DFT results

low-density amorphous structure of InGaZnO4 at 5.53 grams per cubic centimetre, Ga atom (neighbours O at 1.83, 1.93, 2.10 and 2.13 Å; H at 1.63 Å; nearest metal Zn at 2.79 Å; 1.63 Å from the defect) at an O vacancy holding two H (charge 0; as two H on metals; the missing O was bonded to 2 In, 1 Ga and 1 Zn; nearest metals Ga at 1.7 Å, Zn at 2.1 Å, In at 2.5 Å, In at 2.8 Å and Ga at 2.9 Å) by HSE06 ΔSCF on r2SCAN geometries (remark: not checked against measurements; a learned potential made the glass) -> core-level Ga 2p binding-energy shift (relative to its element's mean in the defect-free film) -0.20 eV